Computed values

* amorphous Ga-Zn mixed oxide with a molar Ga-to-Zn ratio of 1:5, O atom (neighbours Ga at 1.85 Å (which has 3 O), Zn at 1.97 Å (4 O), Zn at 2.03 Å (4 O), Zn at 2.04 Å (4 O); 2.83 Å from the defect) at an O vacancy (charge +1; the missing O was bonded to 1 Ga and 2 Zn; nearest metals Ga at 1.7 Å, Zn at 1.9 Å, Zn at 2.0 Å, Ga at 3.1 Å and Zn at 3.2 Å): r²SCAN (remark: not checked against measurements; a learned potential made the glass; this form is never the stable one in HSE06) isotropic ¹⁷O hyperfine coupling -39.2 MHz, principal ¹⁷O hyperfine value (smallest in size) -29.3 MHz, principal ¹⁷O hyperfine value (middle in size) -29.5 MHz, principal ¹⁷O hyperfine value (largest in size) -58.8 MHz
* non-crystalline InGaZnO₄, O atom (neighbours Zn at 2.03 Å (which has 5 O), Zn at 2.09 Å (4 O), In at 2.15 Å (5 O), In at 2.27 Å (5 O); 2.82 Å from the defect) at an O vacancy (charge +1; the missing O was bonded to 3 In and 1 Ga; nearest metals In at 2.1 Å, In at 2.3 Å, Ga at 2.3 Å, In at 2.5 Å and Ga at 3.4 Å): r²SCAN (remark: not checked against measurements; a learned potential made the glass; it may ionize in a larger cell; this form is never the stable one in HSE06) isotropic ¹⁷O hyperfine coupling -53.6 MHz, principal ¹⁷O hyperfine value (smallest in size) -46.9 MHz, principal ¹⁷O hyperfine value (middle in size) -47.2 MHz, principal ¹⁷O hyperfine value (largest in size) -66.7 MHz
* amorphous Ga-Zn oxide (Ga:Zn = 5:1), O atom (neighbours Ga at 1.86 Å (which has 5 O), Ga at 1.89 Å (3 O), Zn at 1.90 Å (4 O); 3.34 Å from the defect) at an O vacancy holding one H (charge 0; as H on metal; the missing O was bonded to 3 Ga; nearest metals Ga at 1.7 Å, Ga at 2.2 Å, Ga at 2.4 Å, Ga at 3.1 Å and Zn at 3.5 Å): r²SCAN (remark: not checked against measurements; a learned potential made the glass; this form is never the stable one in HSE06) isotropic ¹⁷O hyperfine coupling -73.0 MHz, principal ¹⁷O hyperfine value (smallest in size) -58.0 MHz, principal ¹⁷O hyperfine value (middle in size) -58.0 MHz, principal ¹⁷O hyperfine value (largest in size) -103 MHz
* a-InGaZnO (In:Ga:Zn = 5:1:3), O atom (neighbours Zn at 1.95 Å (which has 4 O), Zn at 2.08 Å (5 O), In at 2.20 Å (5 O), In at 2.22 Å (6 O); 2.41 Å from the defect) at interstitial H (charge 0; as H on metal; nearest metals Zn at 1.8 Å, In at 2.0 Å, In at 2.7 Å, Zn at 2.9 Å and Zn at 3.6 Å): HSE06 on r2SCAN geometries (remark: a learned potential made the glass; the structure isn't a minimum in HSE06; this form is never the stable one in HSE06) isotropic ¹⁷O hyperfine coupling -41.0 MHz, principal ¹⁷O hyperfine value (smallest in size) -10.0 MHz, principal ¹⁷O hyperfine value (middle in size) -10.0 MHz, principal ¹⁷O hyperfine value (largest in size) -102 MHz
* amorphous In-Ga mixed oxide with a molar In-to-Ga ratio of 3:1, O atom (neighbours In at 2.13 Å (which has 6 O), In at 2.17 Å (5 O), In at 2.19 Å (5 O), In at 2.27 Å (6 O); 3.29 Å from the defect) at an O vacancy holding one H (charge 0; as H on metal; the missing O was bonded to 4 In; nearest metals In at 1.9 Å, In at 2.0 Å, In at 2.4 Å, In at 3.8 Å and In at 3.8 Å): r²SCAN (remark: not checked against measurements; a learned potential made the glass; it may ionize in a larger cell; this form is never the stable one in HSE06) isotropic ¹⁷O hyperfine coupling -48.3 MHz, principal ¹⁷O hyperfine value (smallest in size) -41.6 MHz, principal ¹⁷O hyperfine value (middle in size) -41.8 MHz, principal ¹⁷O hyperfine value (largest in size) -61.5 MHz
* amorphous In-Ga mixed oxide with a molar In-to-Ga ratio of 1:2, O atom (neighbours Ga at 1.79 Å (which has 3 O), In at 2.12 Å (5 O), In at 2.22 Å (7 O); 2.72 Å from the defect) at an O vacancy (charge +1; the missing O was bonded to 2 Ga; nearest metals Ga at 1.7 Å, Ga at 1.9 Å, Ga at 2.6 Å, In at 3.3 Å and In at 3.6 Å): LAK on r2SCAN geometries (remark: not checked against measurements; a learned potential made the glass; this form is never the stable one in HSE06) isotropic ¹⁷O hyperfine coupling -49.1 MHz, principal ¹⁷O hyperfine value (smallest in size) -34.5 MHz, principal ¹⁷O hyperfine value (middle in size) -34.7 MHz, principal ¹⁷O hyperfine value (largest in size) -78.1 MHz
* a-InGaZnO (In:Ga:Zn = 1:2:1), O atom (neighbours Ga at 1.87 Å (which has 4 O), Ga at 2.03 Å (6 O), Zn at 2.11 Å (4 O), In at 2.28 Å (4 O); 4.24 Å from the defect) at an O vacancy holding one H (charge 0; as H on metal; the missing O was bonded to 1 In and 2 Ga; nearest metals Ga at 1.9 Å, In at 2.6 Å, Ga at 2.7 Å, In at 3.0 Å and In at 3.6 Å): LAK on r2SCAN geometries (remark: not checked against measurements; a learned potential made the glass; this form is never the stable one in HSE06) isotropic ¹⁷O hyperfine coupling -62.1 MHz, principal ¹⁷O hyperfine value (smallest in size) -49.7 MHz, principal ¹⁷O hyperfine value (middle in size) -50.0 MHz, principal ¹⁷O hyperfine value (largest in size) -86.5 MHz
* a-InGaZnO (In:Ga:Zn = 10:1:1), O atom (neighbours Ga at 1.83 Å (which has 3 O), In at 2.16 Å (5 O), In at 2.29 Å (5 O); 2.95 Å from the defect) at an O vacancy (charge +1; the missing O was bonded to 3 In and 1 Ga; nearest metals Ga at 1.9 Å, In at 2.3 Å, In at 2.5 Å, In at 2.8 Å and In at 3.5 Å): r²SCAN (remark: not checked against measurements; a learned potential made the glass; this form is never the stable one in HSE06) isotropic ¹⁷O hyperfine coupling -40.3 MHz, principal ¹⁷O hyperfine value (smallest in size) -28.0 MHz, principal ¹⁷O hyperfine value (middle in size) -28.1 MHz, principal ¹⁷O hyperfine value (largest in size) -64.9 MHz
* a-InGaZnO (In:Ga:Zn = 1:3:2), O atom (neighbours Ga at 1.89 Å (which has 4 O), Ga at 1.95 Å (3 O), In at 2.24 Å (6 O), In at 2.32 Å (6 O); 3.28 Å from the defect) at an O vacancy holding one H (charge 0; as H on metal; the missing O was bonded to 2 Ga and 1 Zn; nearest metals Ga at 1.7 Å, Zn at 1.9 Å, Ga at 1.9 Å, Ga at 2.9 Å and Zn at 3.5 Å): r²SCAN (remark: not checked against measurements; a learned potential made the glass; this form is never the stable one in HSE06) isotropic ¹⁷O hyperfine coupling -71.6 MHz, principal ¹⁷O hyperfine value (smallest in size) -59.9 MHz, principal ¹⁷O hyperfine value (middle in size) -60.1 MHz, principal ¹⁷O hyperfine value (largest in size) -94.9 MHz
* amorphous In-Zn mixed oxide with a molar In-to-Zn ratio of 1:1, O atom (neighbours Zn at 1.97 Å (which has 3 O), Zn at 2.03 Å (4 O), In at 2.13 Å (5 O), In at 2.22 Å (6 O); 2.93 Å from the defect) at an O vacancy (charge +1; the missing O was bonded to 1 In and 2 Zn; nearest metals Zn at 1.7 Å, Zn at 1.9 Å, In at 2.1 Å, Zn at 3.4 Å and Zn at 3.5 Å): r²SCAN (remark: not checked against measurements; a learned potential made the glass; this form is never the stable one in HSE06) isotropic ¹⁷O hyperfine coupling -25.1 MHz, principal ¹⁷O hyperfine value (smallest in size) -17.0 MHz, principal ¹⁷O hyperfine value (middle in size) -17.2 MHz, principal ¹⁷O hyperfine value (largest in size) -41.1 MHz
* amorphous In-Zn mixed oxide with a molar In-to-Zn ratio of 1:3, O atom (neighbours Zn at 2.00 Å (which has 5 O), Zn at 2.03 Å (4 O), Zn at 2.03 Å (5 O), In at 2.11 Å (5 O); 2.57 Å from the defect) at interstitial H (charge 0; as H on metal; nearest metals Zn at 1.7 Å, Zn at 2.1 Å, Zn at 2.5 Å, Zn at 2.8 Å and Zn at 3.1 Å): LAK on r2SCAN geometries (remark: a learned potential made the glass; the structure isn't a minimum in HSE06; this form is never the stable one in HSE06) isotropic ¹⁷O hyperfine coupling -31.4 MHz, principal ¹⁷O hyperfine value (smallest in size) -14.3 MHz, principal ¹⁷O hyperfine value (middle in size) -14.4 MHz, principal ¹⁷O hyperfine value (largest in size) -65.4 MHz
* amorphous In-Ga-Zn oxide (In:Ga:Zn = 1:4:1), O atom (neighbours Ga at 1.84 Å (which has 5 O), Ga at 2.09 Å (4 O), Ga at 2.21 Å (6 O), In at 2.27 Å (5 O); 2.27 Å from the defect) at an O vacancy (charge +1; the missing O was bonded to 3 Ga; nearest metals Ga at 1.8 Å, Ga at 2.0 Å, Ga at 2.2 Å, Ga at 3.1 Å and Zn at 3.1 Å): HSE06 on r2SCAN geometries (remark: not checked against measurements; a learned potential made the glass; it may ionize in a larger cell; this form is never the stable one in HSE06) isotropic ¹⁷O hyperfine coupling -101 MHz, principal ¹⁷O hyperfine value (smallest in size) -88.0 MHz, principal ¹⁷O hyperfine value (middle in size) -88.0 MHz, principal ¹⁷O hyperfine value (largest in size) -125 MHz
* amorphous Ga-Zn oxide (Ga:Zn = 1:2), O atom (neighbours Ga at 1.85 Å (which has 4 O), Zn at 1.89 Å (4 O), Zn at 1.93 Å (3 O); 3.22 Å from the defect) at an O vacancy holding one H (charge 0; as H on metal; the missing O was bonded to 1 Ga and 3 Zn; nearest metals Ga at 1.8 Å, Zn at 2.1 Å, Zn at 2.2 Å, Zn at 3.0 Å and Ga at 3.3 Å): r²SCAN (remark: not checked against measurements; a learned potential made the glass; this form is never the stable one in HSE06) isotropic ¹⁷O hyperfine coupling -57.7 MHz, principal ¹⁷O hyperfine value (smallest in size) -48.1 MHz, principal ¹⁷O hyperfine value (middle in size) -48.2 MHz, principal ¹⁷O hyperfine value (largest in size) -76.9 MHz
* amorphous In-Ga oxide (In:Ga = 1:1), O atom (neighbours Ga at 1.86 Å (which has 4 O), Ga at 1.93 Å (4 O), In at 2.15 Å (5 O); 2.95 Å from the defect) at an O vacancy holding one H (charge 0; as H on metal; the missing O was bonded to 1 In and 2 Ga; nearest metals In at 1.6 Å, Ga at 2.0 Å, Ga at 2.7 Å, Ga at 3.5 Å and In at 3.7 Å): r²SCAN (remark: not checked against measurements; a learned potential made the glass; this form is never the stable one in HSE06) isotropic ¹⁷O hyperfine coupling -44.7 MHz, principal ¹⁷O hyperfine value (smallest in size) -33.3 MHz, principal ¹⁷O hyperfine value (middle in size) -33.7 MHz, principal ¹⁷O hyperfine value (largest in size) -67.1 MHz
* amorphous In-Zn mixed oxide with a molar In-to-Zn ratio of 5:1, O atom (neighbours Zn at 1.93 Å (which has 4 O), In at 2.08 Å (5 O), In at 2.30 Å (6 O); 2.66 Å from the defect) at an O vacancy (charge +1; the missing O was bonded to 3 In; nearest metals In at 2.0 Å, In at 2.0 Å, In at 2.3 Å, Zn at 3.4 Å and Zn at 3.5 Å): HSE06 on r2SCAN geometries (remark: not checked against measurements; a learned potential made the glass; it may ionize in a larger cell; this form is never the stable one in HSE06) isotropic ¹⁷O hyperfine coupling -53.6 MHz, principal ¹⁷O hyperfine value (smallest in size) -42.1 MHz, principal ¹⁷O hyperfine value (middle in size) -43.2 MHz, principal ¹⁷O hyperfine value (largest in size) -75.5 MHz
* a-InGaZnO (In:Ga:Zn = 1:1:4), O atom (neighbours Ga at 1.85 Å (which has 4 O), Zn at 1.93 Å (3 O), Zn at 2.23 Å (4 O), In at 2.37 Å (5 O); 3.3 Å from the defect) at an O vacancy (charge +1; the missing O was bonded to 4 Zn; nearest metals Zn at 1.9 Å, Zn at 1.9 Å, Zn at 2.7 Å, Zn at 2.7 Å and Zn at 3.4 Å): HSE06 on r2SCAN geometries (remark: not checked against measurements; a learned potential made the glass; it may ionize in a larger cell; this form is never the stable one in HSE06) isotropic ¹⁷O hyperfine coupling -34.0 MHz, principal ¹⁷O hyperfine value (smallest in size) -25.8 MHz, principal ¹⁷O hyperfine value (middle in size) -26.2 MHz, principal ¹⁷O hyperfine value (largest in size) -50.0 MHz
* amorphous In-Ga-Zn oxide (In:Ga:Zn = 3:1:2), O atom (neighbours Zn at 1.97 Å (which has 4 O), Zn at 2.02 Å (5 O), In at 2.13 Å (3 O), Ga at 2.13 Å (5 O); 3.03 Å from the defect) at an O vacancy (charge +1; the missing O was bonded to 1 In, 2 Ga and 1 Zn; nearest metals In at 1.8 Å, Ga at 2.1 Å, Zn at 2.1 Å, Ga at 2.2 Å and In at 3.8 Å): r²SCAN (remark: not checked against measurements; a learned potential made the glass; it may ionize in a larger cell; this form is never the stable one in HSE06) isotropic ¹⁷O hyperfine coupling -42.3 MHz, principal ¹⁷O hyperfine value (smallest in size) -32.5 MHz, principal ¹⁷O hyperfine value (middle in size) -32.9 MHz, principal ¹⁷O hyperfine value (largest in size) -61.5 MHz
* amorphous In-Ga-Zn oxide (In:Ga:Zn = 2:3:1), O atom (neighbours Zn at 1.87 Å (which has 3 O), In at 2.15 Å (5 O), In at 2.20 Å (6 O); 2.97 Å from the defect) at an O vacancy holding one H (charge 0; as H on metal; the missing O was bonded to 2 Ga and 1 Zn; nearest metals Zn at 2.1 Å, In at 2.1 Å, In at 2.5 Å, Ga at 3.2 Å and Ga at 3.6 Å): r²SCAN (remark: not checked against measurements; a learned potential made the glass; this form is never the stable one in HSE06) isotropic ¹⁷O hyperfine coupling -88.0 MHz, principal ¹⁷O hyperfine value (smallest in size) -70.0 MHz, principal ¹⁷O hyperfine value (middle in size) -71.0 MHz, principal ¹⁷O hyperfine value (largest in size) -124 MHz
* amorphous In-Ga mixed oxide with a molar In-to-Ga ratio of 1:5, O atom (neighbours Ga at 1.84 Å (which has 3 O), Ga at 1.89 Å (4 O), Ga at 1.99 Å (5 O); 2.83 Å from the defect) at an O vacancy (charge +1; the missing O was bonded to 3 Ga; nearest metals Ga at 1.8 Å, Ga at 1.8 Å, Ga at 2.0 Å, Ga at 3.3 Å and Ga at 3.5 Å): LAK on r2SCAN geometries (remark: not checked against measurements; a learned potential made the glass; this form is never the stable one in HSE06) isotropic ¹⁷O hyperfine coupling -57.7 MHz, principal ¹⁷O hyperfine value (smallest in size) -47.8 MHz, principal ¹⁷O hyperfine value (middle in size) -48.2 MHz, principal ¹⁷O hyperfine value (largest in size) -77.0 MHz
* a-InGaZnO (In:Ga:Zn = 1:3:6), O atom (neighbours Zn at 1.94 Å (which has 4 O), Zn at 1.97 Å (4 O), In at 2.04 Å (4 O); 2.31 Å from the defect) at interstitial H (charge 0; as H on metal; nearest metals Zn at 1.7 Å, In at 2.3 Å, Zn at 2.5 Å, Ga at 2.6 Å and Ga at 3.2 Å): LAK on r2SCAN geometries (remark: a learned potential made the glass; the structure isn't a minimum in HSE06; this form is never the stable one in HSE06) isotropic ¹⁷O hyperfine coupling -58.0 MHz, principal ¹⁷O hyperfine value (smallest in size) -17.0 MHz, principal ¹⁷O hyperfine value (middle in size) -18.0 MHz, principal ¹⁷O hyperfine value (largest in size) -140 MHz
* amorphous In-Ga-Zn oxide (In:Ga:Zn = 3:2:1), O atom (neighbours In at 2.07 Å (which has 4 O), In at 2.11 Å (4 O), In at 2.29 Å (6 O); 3.65 Å from the defect) at an O vacancy (charge +1; the missing O was bonded to 1 In, 2 Ga and 1 Zn; nearest metals In at 2.0 Å, Ga at 2.0 Å, Zn at 2.5 Å, Ga at 2.5 Å and Ga at 3.5 Å): r²SCAN (remark: not checked against measurements; a learned potential made the glass; this form is never the stable one in HSE06) isotropic ¹⁷O hyperfine coupling -27.3 MHz, principal ¹⁷O hyperfine value (smallest in size) -12.3 MHz, principal ¹⁷O hyperfine value (middle in size) -12.6 MHz, principal ¹⁷O hyperfine value (largest in size) -57.0 MHz
* a-InGaZnO (In:Ga:Zn = 2:1:3), O atom (neighbours Zn at 2.02 Å (which has 4 O), In at 2.11 Å (4 O), In at 2.24 Å (6 O), In at 2.30 Å (6 O); 5.44 Å from the defect) at an O vacancy (charge +1; the missing O was bonded to 2 In, 1 Ga and 1 Zn; nearest metals In at 2.4 Å, In at 2.4 Å, Zn at 2.5 Å, Ga at 2.7 Å and Ga at 3.2 Å): LAK on r2SCAN geometries (remark: not checked against measurements; a learned potential made the glass; it may ionize in a larger cell; this form is never the stable one in HSE06) isotropic ¹⁷O hyperfine coupling -59.8 MHz, principal ¹⁷O hyperfine value (smallest in size) -48.0 MHz, principal ¹⁷O hyperfine value (middle in size) -48.2 MHz, principal ¹⁷O hyperfine value (largest in size) -83.1 MHz